First-principles data

Formula  System  Theory  Remark  Overall barrier to travel 10 Å from the most stable position [eV]
Rh atom inserted into amorphous In2O3  charge +3, mean over cells  DD-PBE0 on r2SCAN geometries  not checked against measurements; a learned potential made the glass; charge or spin leaves the guest in some cells; an electronic state is unsure; a lower path may be missing  3.89